{"formula": "amorphous Ga-Zn oxide (Ga:Zn = 5:1)", "case": "Ga atom (bonded to 5 O; 2.77 Å from the defect) at interstitial H (charge -1; as H on metal; nearest metals Ga at 1.6 Å, Ga at 1.7 Å, Ga at 2.8 Å, Ga at 3.0 Å and Ga at 3.1 Å)", "xc": "HSE06 on r2SCAN geometries", "remark": "such values missed their lab check; a learned potential made the glass; usually not the lowest form at this charge", "NQCC C_Q for Ga-71 [MHz]": -11.2}